Relaxed structures from a DFT study of these cases:
- an O vacancy with added 2 H near the interface of Al2O3 on GaN(0001)
- an O vacancy near the interface of Al2O3 on GaN(0001)

They can include metastable forms and reference structures, such as a clean host or a free molecule. Learned potentials proposed many of the starting structures, and made any amorphous part.

A periodic cell (Al52Ga75H6N75O78, charge +3, net moment 1 μB), relaxed in HSE06:
286
Lattice="11.4785 0 0 -0.4415 11.47 0 -0.3313 -0.3754 23.6772" pbc="T T T"
N 3.424 0.896 0.016
N 5.589 3.252 0.014
N 8.731 2.465 0.146
N 2.529 4.024 0.107
N 10.938 4.814 0.112
N 7.84 5.516 0.078
N 0.795 10.121 0.111
N 0.332 1.711 0.219
N 4.732 6.29 0.203
N 6.944 8.57 0.152
N 3.875 9.363 0.189
N 6.528 0.182 0.254
N 1.662 7.083 0.279
N 10.029 7.862 0.322
N 9.15 10.913 0.3
Ga 5.159 1.498 0.717
Ga 2.153 2.217 0.732
Ga 7.349 3.75 0.718
Ga 10.471 3.04 0.781
Ga 4.305 4.485 0.786
Ga 1.206 5.258 0.809
Ga 9.573 6.023 0.817
Ga 6.537 6.773 0.803
Ga 5.645 9.839 0.831
Ga 2.55 10.645 0.796
Ga 10.953 11.373 0.843
Ga 8.287 0.742 0.88
Ga 3.454 7.582 0.856
Ga 0.328 8.374 0.874
Ga 8.665 9.109 0.904
N 5.178 1.463 2.697
N 2.107 2.223 2.698
N 10.494 2.996 2.736
N 7.387 3.75 2.705
N 4.301 4.511 2.742
N 2.539 10.642 2.746
N 8.277 0.709 2.803
N 1.217 5.283 2.756
N 9.601 6.037 2.766
N 6.519 6.81 2.756
N 3.425 7.583 2.786
N 0.342 8.352 2.8
N 8.707 9.113 2.823
N 5.634 9.87 2.77
N 10.943 11.398 2.774
Ga 6.498 0.198 3.381
Ga 3.424 0.96 3.367
Ga 0.345 1.725 3.373
Ga 8.721 2.503 3.381
Ga 5.631 3.237 3.357
Ga 2.538 4 3.374
Ga 10.931 4.773 3.395
Ga 7.833 5.523 3.375
Ga 4.753 6.293 3.379
Ga 1.66 7.06 3.41
Ga 10.042 7.824 3.401
Ga 6.943 8.591 3.421
Ga 3.864 9.374 3.397
Ga 0.787 10.134 3.421
Ga 9.168 10.902 3.416
N 6.507 0.195 5.334
N 3.414 0.961 5.33
N 0.343 1.715 5.335
N 8.731 2.488 5.342
N 5.632 3.246 5.323
N 2.532 4.008 5.34
N 7.839 5.539 5.331
N 4.751 6.31 5.337
N 10.932 4.772 5.353
N 1.657 7.063 5.361
N 10.048 7.828 5.354
N 6.956 8.607 5.368
N 3.863 9.376 5.351
N 0.779 10.128 5.366
N 9.176 10.895 5.365
Ga 5.18 1.464 5.948
Ga 7.401 3.759 5.95
Ga 4.303 4.524 5.938
Ga 11.381 -0.063 5.988
Ga 8.279 0.696 5.955
Ga 2.095 2.23 5.98
Ga 10.501 2.984 5.97
Ga 1.212 5.282 5.985
Ga 9.602 6.046 5.968
Ga 6.522 6.816 5.958
Ga 3.425 7.587 5.958
Ga 0.331 8.341 5.979
Ga 8.734 9.107 5.983
Ga 5.63 9.886 5.973
Ga 2.539 10.65 5.975
N 8.281 0.678 7.914
N 5.17 1.465 7.909
N 10.515 2.969 7.938
N 7.407 3.76 7.911
N 4.302 4.541 7.905
N 9.6 6.044 7.931
N 6.531 6.833 7.916
N 3.424 7.599 7.923
N 0.333 8.336 7.937
N 8.75 9.103 7.947
N 5.632 9.897 7.938
N 2.533 10.655 7.938
N -0.086 -0.076 7.954
N 2.09 2.239 7.963
N 1.202 5.29 7.966
Ga 6.511 0.221 8.546
Ga 8.734 2.459 8.5
Ga 5.628 3.251 8.472
Ga 2.547 4.031 8.548
Ga 7.837 5.551 8.544
Ga 4.765 6.331 8.49
Ga 1.661 7.085 8.547
Ga 6.971 8.624 8.531
Ga 3.861 9.39 8.53
Ga 3.413 0.961 8.556
Ga 0.338 1.687 8.6
Ga 10.898 4.764 8.56
Ga 10.062 7.81 8.581
Ga 0.783 10.102 8.579
Ga 9.182 10.894 8.563
N 8.734 2.441 10.434
N 5.628 3.259 10.421
N 6.476 0.269 10.525
N 2.573 4.064 10.548
N 10.842 4.739 10.549
N 7.8 5.549 10.526
N 4.779 6.361 10.457
N 1.698 7.093 10.537
N 6.972 8.66 10.493
N 3.86 9.407 10.506
N 0.813 10.043 10.545
N 9.202 10.893 10.523
N 3.381 0.977 10.552
N 0.342 1.644 10.634
N 10.073 7.778 10.556
Ga 7.414 3.719 10.964
Ga 4.393 4.58 11.011
Ga 3.471 7.612 11.013
Ga 5.638 9.944 11.048
Ga 5.131 1.539 11.095
Ga 2.086 2.289 11.107
Ga 10.451 2.927 11.097
Ga 1.145 5.317 11.091
Ga 6.518 6.87 11.108
Ga 8.761 9.119 11.083
Ga 8.285 0.687 11.17
Ga 9.538 6.033 11.237
Ga 0.341 8.276 11.244
Ga 2.529 10.649 11.155
Ga -0.519 11.261 11.24
H 8.31 0.612 12.719
O 7.388 3.231 12.781
O 5.115 4.771 12.834
O 6.539 7.335 12.946
O 8.981 8.969 12.929
O 5.38 10.019 12.905
O 4.717 2.061 12.98
O 10.318 2.778 13.02
O 3.888 7.583 12.995
O -0.196 10.554 13.003
O 1.938 2.684 13.052
O 9.02 6.124 13.098
O 2.601 10.868 13.08
H 2.198 4.474 13.176
O 0.303 7.859 13.207
O 2.431 5.411 13.354
H 3.17 8.026 13.465
Al 5.835 3.317 13.63
Al 8.163 7.611 13.711
Al 0.868 6.281 13.844
Al 5.427 8.469 13.809
Al 8.729 2.857 13.856
Al 0.369 2.812 13.975
Al 4.078 5.489 14.018
Al 10.513 9.183 13.983
Al 4.171 10.814 13.969
Al 3.322 2.275 14.13
O -0.204 4.92 14.245
Al 1.112 11.208 14.19
O 0.279 1.069 14.531
Al 9.643 5.639 14.736
O 8.635 1.372 14.85
O 4.049 3.779 14.931
O 5.457 0.494 14.992
O 9.586 7.693 15.001
O 6.916 8.558 14.984
O 4.28 9.328 14.999
O 8.868 4.089 15.069
O 2.986 0.867 15.162
O 6.603 2.997 15.217
O 9.53 10.336 15.188
Al 10.203 0.602 15.271
O 0.812 9.906 15.329
O 4.323 6.474 15.392
O 1.132 3.264 15.536
Al 6.981 1.162 15.596
O 1.392 6.223 15.61
Al 8.075 9.677 15.901
O 7.486 6.02 15.962
Al 0.331 4.825 16.166
Al 7.457 4.271 16.31
O 10.36 5.832 16.421
Al 2.896 6.542 16.423
Al 4.46 0.864 16.534
Al 6.76 7.482 16.483
O 7.202 11.046 16.491
O 10.582 1.536 16.739
Al 4.329 3.988 16.745
Al 4.085 9.167 16.732
Al 0.766 2.225 16.941
Al 9.732 7.424 16.926
O 2.573 8.217 16.893
Al 1.055 9.239 16.895
O 8.171 8.387 17.127
O 6.137 1.405 17.196
O 3.805 2.391 17.283
O 5.916 4.428 17.424
O 5.339 8.044 17.413
O 10.884 8.744 17.364
O 3.142 5.153 17.485
O 3.95 10.766 17.46
O 0.16 3.761 17.679
O 8.653 3.889 17.705
Al 9.641 2.455 17.947
Al 7.156 0.322 18.04
O 1.613 1.435 18.238
O 1.528 9.889 18.518
O 8.575 1.151 18.576
O 9.673 6.823 18.706
Al 9.012 5.162 18.933
Al 3.34 2.326 19.035
Al 10.375 9.445 18.957
Al 5.029 7.67 19.188
O 5.938 10.759 19.235
O -0.595 11.114 19.222
Al 1.59 0.008 19.301
Al 5.836 4.6 19.252
O 1.562 6.602 19.343
O 8.744 10.108 19.314
O 10.583 2.193 19.439
Al 2.875 5.313 19.412
O 4.607 5.991 19.412
O 3.687 8.805 19.414
Al 4.107 10.64 19.428
Al 0.325 3.483 19.524
O 2.157 3.65 19.48
O 3.437 0.593 19.637
Al 1.833 8.419 19.638
Al 9.863 0.527 19.669
O 4.807 3.232 19.717
O 10.604 4.831 19.758
O 7.47 5.096 19.786
Al -0.296 6.612 19.798
O 6.52 8.088 19.928
O -0.031 8.419 19.928
Al 7.176 9.666 19.862
O 1.57 -0.25 21.177
O 2.993 5.19 21.329
O 3.953 10.589 21.346
O 9.3 0.642 21.378
O 6.715 2.066 21.372
O 0.531 3.564 21.395
O 1.937 8.659 21.439
O 3.415 2.282 21.598
Al 5.237 2.929 21.636
O 8.915 3.852 21.635
O 5.753 4.772 21.581
O 10.775 6.383 21.572
O 7.302 9.738 21.619
Al 3.178 0.465 21.75
O 8.028 6.92 21.726
O 4.8 7.646 21.693
Al 7.557 5.119 21.756
O 10.088 9.309 21.784
Al 2.24 3.647 21.897
Al 10.582 4.542 21.878
Al 6.634 8.073 21.91
Al 0.462 9.665 21.895
Al 8.318 2.139 21.952
Al 4.441 5.901 22.034
Al 3.594 8.977 22.02
Al 9.63 7.564 22.185
Al 8.789 10.502 22.166
H 6.232 -0.206 22.913
H -0.012 1.325 22.878
H 1.319 6.736 22.938

A periodic cell (Al52Ga75H6N75O78, charge +2), relaxed in HSE06:
286
Lattice="11.4785 0 0 -0.4415 11.47 0 -0.3313 -0.3754 23.6772" pbc="T T T"
N 7.844 5.499 0.049
N 0.792 10.086 0.038
N 8.733 2.455 0.12
N 2.524 4.004 0.109
N 10.943 4.793 0.117
N 6.533 0.175 0.242
N 0.334 1.69 0.198
N 4.742 6.267 0.167
N 6.952 8.556 0.16
N 3.9 9.364 0.198
N 1.679 7.066 0.267
N 10.032 7.838 0.318
N 9.147 10.886 0.304
Ga 5.153 1.483 0.684
Ga 2.155 2.191 0.712
Ga 7.348 3.736 0.677
Ga 10.471 3.016 0.762
Ga 4.309 4.474 0.762
Ga 1.212 5.247 0.801
Ga 9.569 6.003 0.802
Ga 6.544 6.755 0.778
Ga 3.476 7.573 0.825
Ga 0.337 8.36 0.84
Ga 5.663 9.834 0.834
Ga 2.539 10.625 0.753
Ga 10.963 11.341 0.797
Ga 8.294 0.734 0.859
Ga 8.672 9.085 0.9
N 5.183 1.456 2.676
N 2.116 2.213 2.682
N 10.502 2.985 2.72
N 7.391 3.741 2.68
N 4.309 4.505 2.724
N 1.228 5.277 2.747
N 6.525 6.802 2.74
N 2.542 10.636 2.719
N 10.955 11.389 2.741
N 8.283 0.705 2.785
N 9.608 6.027 2.755
N 3.439 7.577 2.764
N 0.354 8.347 2.776
N 8.717 9.105 2.821
N 5.644 9.87 2.771
Ga 3.432 0.95 3.348
Ga 5.637 3.229 3.335
Ga 6.505 0.2 3.37
Ga 0.356 1.713 3.35
Ga 8.726 2.499 3.358
Ga 2.55 3.991 3.355
Ga 10.942 4.764 3.373
Ga 7.837 5.513 3.352
Ga 4.76 6.287 3.362
Ga 1.674 7.059 3.386
Ga 10.057 7.817 3.379
Ga 6.949 8.584 3.404
Ga 3.868 9.371 3.376
Ga 0.796 10.13 3.398
Ga 9.18 10.902 3.389
N 6.515 0.203 5.329
N 3.428 0.962 5.318
N 0.36 1.718 5.315
N 8.741 2.489 5.321
N 5.639 3.244 5.307
N 2.55 4.007 5.322
N 10.951 4.772 5.332
N 7.848 5.539 5.313
N 4.758 6.311 5.325
N 1.673 7.068 5.339
N 10.067 7.834 5.335
N 3.869 9.38 5.338
N 0.793 10.137 5.348
N 9.189 10.911 5.342
N 6.962 8.613 5.351
Ga 8.287 0.703 5.948
Ga 10.513 2.985 5.944
Ga 7.408 3.755 5.927
Ga 4.317 4.523 5.931
Ga 9.618 6.047 5.934
Ga 6.53 6.82 5.932
Ga 3.435 7.591 5.95
Ga 8.745 9.122 5.941
Ga -0.083 -0.055 5.973
Ga 5.188 1.468 5.952
Ga 2.112 2.233 5.969
Ga 1.236 5.285 5.96
Ga 0.354 8.35 5.956
Ga 5.635 9.893 5.962
Ga 2.551 10.657 5.972
N -0.066 -0.051 7.941
N 8.287 0.696 7.916
N 5.178 1.477 7.921
N 10.528 2.981 7.906
N 7.416 3.758 7.886
N 4.324 4.547 7.901
N 1.239 5.3 7.937
N 9.624 6.053 7.895
N 6.544 6.848 7.887
N 3.433 7.607 7.92
N 0.367 8.36 7.916
N 8.762 9.137 7.896
N 5.636 9.909 7.93
N 2.549 10.672 7.94
N 2.113 2.255 7.952
Ga 8.754 2.48 8.493
Ga 5.646 3.261 8.49
Ga 10.939 4.771 8.514
Ga 7.848 5.551 8.479
Ga 4.782 6.34 8.482
Ga 1.671 7.089 8.546
Ga 10.075 7.847 8.498
Ga 6.994 8.643 8.494
Ga 3.867 9.396 8.54
Ga 9.201 10.917 8.546
Ga 6.514 0.228 8.56
Ga 3.421 0.977 8.584
Ga 0.359 1.72 8.591
Ga 2.572 4.039 8.558
Ga 0.799 10.13 8.581
N 8.768 2.481 10.435
N 5.654 3.279 10.446
N 7.823 5.545 10.447
N 4.81 6.377 10.442
N 10.086 7.835 10.441
N 7.023 8.684 10.444
N 10.925 4.769 10.48
N 3.856 9.398 10.518
N 9.234 10.937 10.506
N 6.474 0.267 10.554
N 3.383 0.998 10.583
N 0.364 1.718 10.601
N 2.607 4.08 10.563
N 1.685 7.09 10.555
N 0.818 10.097 10.559
Ga 7.444 3.741 10.979
Ga 9.577 6.06 11.001
Ga 6.575 6.889 11.042
Ga 3.471 7.594 11.023
Ga 5.66 9.91 11.049
Ga 8.303 0.714 11.144
Ga 5.131 1.561 11.136
Ga 10.485 2.988 11.112
Ga 4.415 4.605 11.053
Ga 1.209 5.306 11.095
Ga 8.804 9.159 11.064
Ga -0.047 -0.095 11.222
Ga 2.096 2.32 11.198
Ga 0.33 8.326 11.176
Ga 2.547 10.664 11.208
H 8.357 0.709 12.685
O 7.446 3.361 12.832
O 6.756 7.267 12.849
O 4.987 4.819 12.874
O 0.824 5.305 12.925
O 9.396 6.264 12.868
O 9.123 9.071 12.921
O 5.412 9.763 12.879
O 4.707 2.159 12.989
O 3.759 7.305 13.004
O -0.151 10.963 13.049
O 1.88 2.7 13.093
O 10.427 3.008 13.053
O 0.121 8.079 13.115
O 2.67 10.838 13.121
H 3.077 7.795 13.486
Al 5.842 3.392 13.623
Al -0.444 6.463 13.64
Al 8.348 7.648 13.623
Al 0.462 3.739 13.849
Al 8.821 2.828 13.859
Al 5.528 8.218 13.889
Al 10.694 9.51 13.912
Al 4.264 10.63 13.927
Al 3.293 2.422 14.129
Al 4.174 5.71 14.174
Al 1.663 -0.11 14.334
O 8.653 1.266 14.728
O 10.85 5.109 14.795
O 5.51 0.355 14.914
H 2.699 6.128 14.919
O 7.1 8.52 14.874
O 3.993 3.95 14.974
O 5.243 6.762 15.049
O 9.611 7.317 15.041
O 4.325 9.212 14.977
O 3.053 0.975 15.143
O 0.425 0.923 15.165
O 6.465 2.894 15.209
O 0.8 9.827 15.207
O 9.549 10.229 15.201
O 8.777 3.834 15.263
Al 10.173 0.511 15.391
Al 9.17 5.528 15.382
Al 7.011 1.054 15.519
O 0.998 3.451 15.552
O 7.468 5.768 15.927
Al 8.087 9.571 15.95
Al 6.599 7.273 16.224
Al 7.305 4 16.441
Al 4.491 0.835 16.451
Al 0.01 4.766 16.474
Al 2.389 6.464 16.546
O 7.284 11.001 16.499
Al 0.591 2.001 16.68
O 0.725 6.316 16.688
Al 4.082 9.092 16.699
Al 4.272 3.971 16.772
O 2.541 8.198 16.77
Al 1.008 9.215 16.845
O 10.324 1.373 16.884
O 6.174 1.345 17.121
O 9.798 5.678 17.077
Al 9.745 7.474 17.135
O 8.1 8.189 17.065
O 3.831 2.353 17.255
O 5.355 7.993 17.363
O 10.834 8.843 17.388
O 3.948 10.732 17.378
O 5.841 4.4 17.466
O 3.201 5.221 17.461
O -0.166 3.477 17.685
O 8.449 3.706 17.853
Al 7.18 0.295 18.029
O 1.526 1.382 18.108
Al 9.607 2.414 18.086
O 1.564 9.865 18.454
O 8.501 1.114 18.745
Al 9.05 5.227 18.755
Al 3.266 2.299 18.954
O 9.758 7.212 19.002
Al 5.065 7.649 19.102
Al 10.287 9.277 19.097
Al 1.523 -0.026 19.216
O 5.895 10.745 19.193
O 2.093 3.656 19.348
Al 5.848 4.604 19.302
O 3.727 8.798 19.337
O 8.68 10.064 19.339
Al 4.076 10.64 19.342
O -0.637 10.992 19.277
Al 2.89 5.296 19.417
O 1.635 6.633 19.416
Al 0.267 3.426 19.497
O 4.613 5.994 19.452
O 3.392 0.588 19.575
O 10.545 2.122 19.605
O 10.641 4.912 19.636
Al 1.925 8.444 19.642
Al 9.842 0.44 19.708
O 4.749 3.238 19.705
O 7.513 5.191 19.725
Al -0.202 6.65 19.875
O 6.496 8.08 19.945
Al 7.107 9.674 19.881
O 0.119 8.51 20.087
O 1.575 -0.294 21.125
O 3.013 5.124 21.317
O 3.962 10.598 21.298
O 9.278 0.59 21.425
O 6.713 2.082 21.354
O 0.535 3.596 21.366
O 5.782 4.758 21.509
O 2.046 8.637 21.455
O 3.378 2.257 21.579
Al 5.211 2.908 21.585
O 8.935 3.848 21.608
O 10.803 6.355 21.612
O 7.228 9.746 21.642
Al 3.153 0.436 21.69
Al 7.587 5.12 21.682
O 8.018 6.912 21.738
O 4.814 7.638 21.729
O 10.019 9.259 21.754
Al 0.471 9.58 21.768
Al 8.328 2.119 21.909
Al 2.23 3.621 21.909
Al 10.588 4.532 21.893
Al 6.624 8.057 21.904
Al 4.457 5.889 21.983
Al 3.655 8.998 22.03
Al 9.616 7.533 22.175
Al 8.748 10.457 22.17
H 6.241 -0.227 22.901
H -0.014 1.3 22.856
H 1.338 6.719 22.926
N 3.088 0.502 23.662
N 5.249 2.865 23.661

A periodic cell (Al52Ga75H6N75O78, charge +2), relaxed in HSE06:
286
Lattice="11.4785 0 0 -0.4415 11.47 0 -0.3313 -0.3754 23.6772" pbc="T T T"
N 7.853 5.497 0.047
N 0.792 10.09 0.024
N 8.741 2.458 0.127
N 5.617 3.235 0.121
N 2.539 4.008 0.085
N 10.948 4.798 0.123
N 6.955 8.557 0.145
N 0.343 1.692 0.198
N 4.74 6.263 0.153
N 3.894 9.367 0.163
N 6.537 0.174 0.252
N 1.68 7.065 0.253
N 10.034 7.839 0.301
N 9.15 10.895 0.3
Ga 5.155 1.455 0.74
Ga 2.162 2.196 0.714
Ga 7.4 3.751 0.748
Ga 2.541 10.63 0.737
Ga 10.484 3.016 0.772
Ga 4.302 4.49 0.799
Ga 1.22 5.246 0.801
Ga 9.573 6.011 0.808
Ga 6.552 6.754 0.773
Ga 3.476 7.578 0.815
Ga 0.337 8.36 0.833
Ga 5.66 9.825 0.823
Ga 10.967 11.342 0.801
Ga 8.3 0.735 0.874
Ga 8.675 9.089 0.895
N 5.189 1.44 2.703
N 2.124 2.207 2.682
N 10.512 2.977 2.726
N 7.413 3.735 2.72
N 4.313 4.499 2.743
N 1.236 5.266 2.743
N 6.534 6.79 2.735
N 2.547 10.627 2.704
N 10.962 11.378 2.743
N 8.294 0.697 2.796
N 9.618 6.02 2.757
N 3.444 7.568 2.753
N 0.36 8.335 2.767
N 8.725 9.094 2.814
N 5.65 9.856 2.762
Ga 6.517 0.18 3.382
Ga 3.433 0.935 3.36
Ga 0.363 1.702 3.361
Ga 8.746 2.485 3.391
Ga 5.648 3.22 3.352
Ga 2.551 3.982 3.373
Ga 10.95 4.755 3.386
Ga 7.852 5.513 3.377
Ga 4.769 6.285 3.372
Ga 1.679 7.048 3.391
Ga 10.065 7.808 3.39
Ga 6.959 8.573 3.407
Ga 3.873 9.361 3.374
Ga 0.804 10.115 3.4
Ga 9.189 10.886 3.401
N 6.53 0.181 5.329
N 3.435 0.938 5.32
N 0.364 1.696 5.323
N 8.759 2.47 5.345
N 5.654 3.226 5.313
N 2.553 3.987 5.332
N 10.959 4.753 5.341
N 7.866 5.524 5.327
N 4.77 6.295 5.326
N 1.677 7.045 5.343
N 10.077 7.809 5.342
N 3.878 9.36 5.331
N 0.8 10.107 5.346
N 9.2 10.881 5.35
N 6.978 8.592 5.351
Ga 7.422 3.741 5.947
Ga 4.326 4.503 5.933
Ga 6.545 6.802 5.947
Ga -0.072 -0.083 5.984
Ga 8.302 0.677 5.959
Ga 5.2 1.446 5.954
Ga 2.119 2.207 5.978
Ga 10.531 2.971 5.978
Ga 1.238 5.264 5.987
Ga 9.634 6.027 5.968
Ga 3.441 7.571 5.954
Ga 0.358 8.323 5.981
Ga 8.762 9.091 5.969
Ga 5.648 9.87 5.96
Ga 2.555 10.631 5.977
N -0.053 -0.095 7.944
N 8.306 0.662 7.916
N 5.194 1.447 7.913
N 2.121 2.212 7.948
N 10.55 2.965 7.945
N 7.432 3.74 7.901
N 4.332 4.514 7.889
N 9.642 6.021 7.926
N 6.561 6.819 7.894
N 3.439 7.577 7.915
N 0.366 8.314 7.94
N 8.789 9.087 7.925
N 5.652 9.884 7.916
N 2.549 10.635 7.936
N 1.239 5.264 7.964
Ga 8.766 2.448 8.498
Ga 5.656 3.233 8.488
Ga 7.871 5.534 8.526
Ga 4.793 6.307 8.47
Ga 7.004 8.618 8.504
Ga 3.884 9.371 8.524
Ga 6.531 0.199 8.56
Ga 3.437 0.938 8.575
Ga 0.372 1.668 8.604
Ga 2.584 3.994 8.553
Ga 10.943 4.758 8.599
Ga 1.681 7.054 8.57
Ga 10.092 7.79 8.585
Ga 0.804 10.08 8.607
Ga 9.216 10.878 8.56
N 8.778 2.445 10.429
N 5.665 3.249 10.438
N 4.813 6.335 10.412
N 7.024 8.666 10.44
N 6.496 0.245 10.542
N 2.626 4 10.533
N 7.844 5.533 10.486
N 3.879 9.378 10.481
N 9.242 10.89 10.51
N 3.412 0.943 10.561
N 0.374 1.634 10.604
N 10.932 4.758 10.603
N 1.712 7.036 10.57
N 10.106 7.755 10.551
N 0.822 10.013 10.58
Ga 7.456 3.718 10.963
Ga 4.415 4.57 11.038
Ga 6.559 6.867 11.046
Ga 3.5 7.581 10.978
Ga 8.318 0.677 11.148
Ga 5.152 1.529 11.123
Ga 10.504 2.924 11.089
Ga 1.269 5.246 11.115
Ga 8.809 9.116 11.072
Ga 5.665 9.897 11.065
Ga 2.115 2.239 11.175
Ga 2.552 10.613 11.18
Ga 9.554 6.025 11.265
Ga 0.363 8.235 11.288
Ga -0.49 11.277 11.271
H 8.383 0.665 12.688
O 7.447 3.318 12.799
O 6.596 7.387 12.81
O 4.971 4.825 12.856
O 3.819 7.452 12.913
O 9.115 8.991 12.908
O 5.347 9.867 12.886
O 4.725 2.144 12.985
O 10.452 2.934 13.009
O 1.321 5.093 12.976
O 1.876 2.487 13.071
O 8.942 6.148 13.078
O -0.214 10.751 13.077
O 2.604 10.804 13.073
O 0.314 7.87 13.249
H 3.09 7.883 13.382
Al 5.847 3.409 13.59
Al 8.172 7.702 13.633
Al 0.509 3.619 13.741
Al 8.841 2.84 13.821
Al 5.387 8.275 13.85
Al 4.183 10.711 13.932
Al 10.616 9.239 14.041
Al 3.3 2.351 14.115
Al 4.083 5.718 14.125
Al 0.815 6.378 14.183
Al 1.59 -0.215 14.271
O 10.973 5.183 14.519
H 2.602 6.345 14.566
O 8.651 1.313 14.732
Al 9.282 5.708 14.836
O 5.533 0.392 14.904
O 3.933 3.958 14.946
O 6.98 8.589 14.857
O 5.151 6.776 15.024
O 4.201 9.264 14.965
O 0.406 0.845 15.148
O 3.076 0.849 15.083
O 8.922 3.962 15.135
O 9.622 7.606 15.063
O 6.54 2.974 15.175
O 0.773 9.759 15.226
O 9.482 10.228 15.221
Al 10.145 0.489 15.364
Al 7.009 1.127 15.521
O 0.885 3.369 15.463
O 7.581 5.918 15.686
Al 7.995 9.606 15.935
O 0.925 6.197 16.112
Al 6.534 7.281 16.149
Al 7.452 4.184 16.25
Al -0.124 4.724 16.282
Al 4.491 0.799 16.399
O 7.26 11.067 16.506
Al 0.548 1.979 16.615
Al 4.311 3.994 16.725
Al 4.009 9.065 16.677
O 10.299 1.386 16.857
O 9.923 5.758 16.913
O 2.46 8.193 16.887
Al 0.978 9.28 16.872
Al 9.64 7.529 16.957
O 6.125 1.388 17.117
O 3.789 2.346 17.082
O 7.995 8.235 17.065
O 5.925 4.557 17.276
Al 2.11 6.517 17.303
O 5.303 8.001 17.335
O 10.832 8.804 17.403
O 3.918 10.721 17.373
O 3.186 5.164 17.544
O -0.146 3.513 17.625
O 8.489 3.807 17.733
Al 7.15 0.355 18.021
O 1.533 1.349 18.022
Al 9.596 2.472 18.033
O 1.533 9.93 18.473
Al 9.091 5.322 18.638
O 8.466 1.202 18.734
Al 3.114 2.228 18.714
O 9.657 7.192 18.929
O 1.48 6.763 19.009
Al 5.942 4.651 19.097
Al 5.072 7.692 19.078
Al 10.238 9.309 19.058
Al 1.485 0.007 19.233
O 5.868 10.806 19.193
O 4.543 3.505 19.305
O 3.703 8.808 19.343
O 8.648 10.122 19.317
Al 4.048 10.662 19.308
O -0.669 11.025 19.267
O 2.044 3.54 19.373
Al 3.311 4.854 19.421
O 4.743 6.024 19.441
Al 0.235 3.481 19.464
O 3.372 0.64 19.56
O 10.542 2.16 19.557
O 10.644 4.955 19.558
Al 1.878 8.499 19.59
Al 9.81 0.491 19.676
O 7.547 5.171 19.684
Al -0.297 6.696 19.797
O 6.486 8.14 19.939
Al 7.08 9.735 19.878
O 0.057 8.529 20.07
O 1.577 -0.262 21.125
O 3.045 5.117 21.241
O 3.937 10.606 21.267
O 9.269 0.619 21.408
O 6.7 2.107 21.365
O 0.531 3.641 21.356
O 2.012 8.618 21.405
O 3.532 2.325 21.602
O 8.944 3.855 21.602
O 5.767 4.692 21.55
Al 7.584 5.112 21.644
O 10.781 6.369 21.561
O 7.218 9.78 21.641
Al 3.188 0.48 21.666
O 7.996 6.911 21.717
O 4.81 7.64 21.718
O 9.997 9.274 21.753
Al 0.448 9.596 21.759
Al 8.332 2.137 21.918
Al 5.288 2.914 21.904
Al 2.244 3.625 21.876
Al 10.588 4.551 21.913
Al 6.618 8.08 21.885
Al 4.474 5.891 21.967
Al 3.631 8.994 21.986
Al 9.598 7.54 22.161
Al 8.741 10.483 22.166
H 6.242 -0.222 22.911
H -0.007 1.301 22.857
H 1.333 6.719 22.913
N 3.102 0.519 23.648
